Simulation summary

* H interstitial near the interface of SiO2 on the (0001) and (000-1) faces of 4H-SiC, model 3, 0.1 Å into the amorphous SiO2 from interface 2, the C face, (000-1), of 4H-SiC against SiO2, bonded to 1 C at charge +1, bonded to 1 Si at charge -1: DFT-r2SCAN (remark: one site in one model; its depth differs with its charge; the same calculation in HSE06 missed its lab check) effective electron correlation energy, U_eff, of the defect in charge state 0 -1.49 eV
* loss of CH3CH(CH2)CH3 from adsorbed Zr(CH3CH(CH2)CH3)Br3, giving ZrBr3* + CH3CH(CH2)CH3* on Al-terminated D023-ZrAl3(110): harmonic transition-state theory on RPBE//rev-vdW-DF2 log10(k1/s⁻¹), forward step, T = 200 °C 9.9, log10(k1/s⁻¹), forward step, T = 300 °C 10.5, log10(k1/s⁻¹), forward step, T = 400 °C 11.0, base-10 logarithm of the per-site reverse rate constant in s⁻¹ at 300 °C and unit coverages 9.0
* elementary step cyclo[CH2CH2CH2CH2CH2]* → cyclo[CH2CH2CH2CH2CH]* + H* on η2-phase CuAl(001) with mixed Al/Cu termination (lattice setting b < c < a): optB88-vdW//rev-vdW-DF2 (remark: the same calculation in rev-vdW-DF2 missed its lab check) reaction barrier measured from the adsorbed reactant 1.32 eV, transition-state energy relative to the gas-phase reactant 0.81 eV
* gallium zinc oxide (amorphous, 2 Ga per 1 Zn), O atom (bonded to 2 Ga and 1 Zn; 3.85 Å from the defect) at interstitial H (charge +1; as a hydroxyl; nearest metals Ga at 2.3 Å, Zn at 2.4 Å, Ga at 2.5 Å, Ga at 2.5 Å and Zn at 2.6 Å): LAK on r2SCAN geometries (remark: such values missed their lab check; a learned potential made the glass) ¹⁷O C_Q 5.45 MHz
* AuAl2 (purple plague) in Fm-3m, #225: PBEsol + non-self-consistent spin-orbit coupling on rescaled r2SCAN geometries (remark: not checked against measurements) area-normalised bulk conductance in the ballistic limit ([001] direction, 300 K) 0.661 ×10¹⁵ S/m²
* Si–H bond of the SiGe model cluster Si(GeH3)3–H oxidized by aqueous H2O2 in the presence of HF, one-step oxidation by 1 molar preassociated etchant with 3 added explicit waters: r2SCAN-D4/SMD//B3LYP-D4 (remark: this method missed its lab check; the change with temperature is unreliable) log10 of the per-bond transition state theory rate in s⁻¹ at 80 °C with 1 M preformed etchant complex -3.8
* reaction Ru(hfac)2(CO)2* → Ru(CF3C(O)CC(CF3)O)(hfac)(CO)2* + H* on Ru(0001) precovered with 23.9 B per nm², 1.59 nm² cell, hfac: hexafluoroacetylacetonate: RPBE//rev-vdW-DF2 (remark: the barrier may be too high, as the path starts above the reactants' lowest state; the search may have missed a lower arrangement of the layer; the reactant is unbound in this method, so this means little) reaction barrier measured from the adsorbed reactant 1.73 eV
* vitreous Nb2O5, one Kr atom, at one cell's bottleneck, in a ring of 6 Nb and 6 O atoms, centred 1.84 Å from the nearest atom of the undisturbed glass, closest contact Kr to O 2.70 Å: rev-vdW-DF2 on r2SCAN+rVV10 geometries (remark: not checked against measurements; a learned potential made the glass) bottleneck energy of the easiest permeation path through the glass, relative to the permeant in vacuum 2.53 eV, diffusion barrier (highest point on the lowest-barrier path through the glass, relative to the lowest-energy site) 2.13 eV
* HfC (hafnium carbide) in Fm-3m, #225, vacancy-mediated Cd diffusion, on the Hf sublattice, in a pair with one Hf vacancy: RPBE on r2SCAN geometries (remark: the same calculation in r2SCAN missed its lab check; a lower resting form isn't counted; a lower path may be missing) diffusion activation energy at constant vacancy concentration 1.66 eV
* vitreous Al2SiO5, reaction Al-O + H2 → Al-H + H-O of one molecule with one Al-O bond, at one 1.92 Å Al–O bond chosen for a low-energy transition state, attacked Al bonded to 5 O, leaving O bonded to 3 Al at 124° and 127° to that bond, before the molecule arrives: r2SCAN+rVV10 (remark: a learned potential made the glass) Bader charge on the attacked Al atom 2.51 e, partial charge (Bader) on the leaving O -1.66 e
* (0001) face of beta-Si3N4 bearing 6.0 NH2 and 6.0 NH species per square nanometre, surface N atom (bonded to H and Si, and to Si of the adsorbate; accepting an H bond from N, donating an H bond to N; level with the adsorbate-free surface's top heavy atom) beside the adsorbed product of the step N-SiH2(NHtBu)* + NH2 → N-SiH(NH2)(NHtBu)* + H (earlier: SiH2(NHtBu)2 binds at N-H and loses NHtBu as tBuNH2), areal coverage of 0.67 per square nanometer: r2SCAN+rVV10 (remark: the product may have lower forms) d(N–H) 1.02 angstrom, d(N–Si) 1.73 angstrom, surface–adsorbate N–Si bond length 1.71 angstrom, length of the hydrogen bond accepted from nitrogen, measured between H and the acceptor 2.36 angstrom, r(H···N) as hydrogen-bond donor 1.97 angstrom
* As DB (backed by 2 Ga) near the Al2O3/GaAs(001) interface (As-terminated GaAs), 0.7 Å into the GaAs from interface 1, the upper As-terminated (001) face of GaAs against Al2O3, total charge 0, reaction: As-H + H′2 → As-H′ + HH′: RPBE (remark: one path at one site in one model; an end point may not be fully relaxed; more than one step, with one saddle converged; the path dips below its end; not checked against measurements) reverse activation energy 0.77 eV
* vitreous Zr2Al2O7, reaction Zr-O + NH3 → Zr-NH2 + H-O of one molecule with one Zr-O bond, for one 2.02 Å bond chosen as representative, with 7 O around the Zr under attack and 1 Al plus 2 Zr around the leaving O, at 106° and 121° to the bond: transition-state theory on r2SCAN+rVV10 (remark: not checked against measurements; a learned potential made the glass; other bonds change too; includes the molecule's move from another atom, where it may react more easily; the attacked bond doesn't fully break; no tunnelling or back reaction) log₁₀(k0/s⁻¹) at 25 °C, with the zero-point term absorbed into the prefactor k0 15.0, log₁₀(k0/s⁻¹) at 400 °C, with the zero-point term absorbed into the prefactor k0 14.0, log₁₀(k0/s⁻¹) at 900 °C, with the zero-point term absorbed into the prefactor k0 13.7
* hydroxylated monoclinic ZrO2(-111) surface (4.5 bridging OH/nm²), surface O atom (bonded to Zr, and to Zr of the adsorbate; 0.6 Å above the adsorbate-free surface's top heavy atom) beside the adsorbed product of the step O-H* + O-Zr(NMe2)3* → (O)2Zr(NMe2)2* + HNMe2 (earlier: Zr(NMe2)4 binds at O-H and loses NMe2 as HNMe2), areal coverage of 0.75 per square nanometer: r2SCAN+rVV10 (remark: the product may have lower forms) d(O–Zr) 2.04 angstrom, surface–adsorbate O–Zr bond length 1.92 angstrom
* WN (tungsten mononitride) in Pm-3m, #221, interstitial Ta atom: optB86b-vdW on r2SCAN geometries (remark: not checked against measurements) heat of solution of Ta from bulk tantalum -0.81 eV
* bare Rh(111) slab, surface Rh atom (bonded to 9 Rh, and to F of the adsorbate; level with the adsorbate-free surface's top heavy atom; one of 6 alike) beside the adsorbed product of the step WF5* → WF4* + F* (earlier: WF6 dissociates at its bond to F), areal coverage of 1.01 per square nanometer: RPBE ΔSCF on r2SCAN+rVV10 geometries (remark: its lab check passed, but had no case like this; the product may have lower forms) Rh 3d5/2 core-level binding energy relative to EF (calibrated against one experimental peak) 306.85 eV, Rh 3d5/2 binding energy shift relative to the substrate peak -0.37 eV